Q: What does SevenNet-l3i5 (machine-learned potential) give for In substituting for Ge (next to 4 Ge) in Ge3Si (R3m) (1 in 21)?
A: The substitutional energy is 0.55 eV.

Q: What does DFT-LDA give for the (010) face of NiCoFe (Imm2) (t_film = 8.7 Å)?
A: The work function is 5.08 eV.

Task: estimate the GGA-PBE result for the (010) face of Si2GeN4 (P2_1/m) (t_film = 4.5 Å).
Answer: EA 5.31 eV

Q: What does DFT-LDA give for VHf3O8 (C222)?
A: The largest atomic spin magnetic moment is 0.927 μB.

Q: What does BLYP give for GaInO3 (R3c) (remark: doubtful: it includes the strain energy of another functional's geometry)?
A: The E_form is -1.59 eV per atom.

Q: What does HSE give for the (110) face of RuOsAs4 (P2/m) (t_film = 5.3 Å)?
A: The ionization potential is 4.85 eV.

Q: What does PET-MAD-S 1.6 (machine-learned potential) give for the (010) surface of GaAlS3 (Cc) (6.4 Å film)?
A: The surface formation energy is 0.50 J/m^2.

Task: estimate the GGA-PBEsol result for Ga6MnLa2 (Fm-3m).
Answer: magnetization M 0.26 μ_B/atom

Q: What does r²SCAN+rVV10 give for Sn2CdHgBa4 (R-3m) (remark: doubtful)?
A: The polycrystalline shear modulus in the Voigt-Reuss-Hill approximation is 13.82 GPa, the Young's modulus (Voigt–Reuss–Hill average) is 35.69 GPa, the elastic stiffness c11 is 51.99 GPa, the elastic stiffness c12 is 19.12 GPa, the elastic stiffness c13 is 14.21 GPa and the elastic stiffness c33 is 57.54 GPa.

Task: estimate the GGA-PBEsol result for the (001) face of NiPd (C2/m) (t_film = 8.6 Å).
Answer: density of states within about 0.2 eV of the Fermi energy 1.491 states/eV per atom, spin polarisation in the vicinity of the Fermi level -75.37 % and largest atomic spin magnetic moment 0.846 μB

Task: estimate the HSE06@PBE result for Mo4Se5S3 (P1).
Answer: calculated maximum gap around the Fermi energy 1.345 eV and calculated energy separation between the highest filled and lowest empty states 1.345 eV

Q: What does GGA-PBE give for the (11-20) face of CuRh (P-6m2) (t_film = 4.0 Å)?
A: The mean distance to the closest neighbouring atom is 2.485 Å, the geometric slab thickness excluding atomic radii is 2.470 Å and the shortest nearest-neighbor distance is 2.432 Å.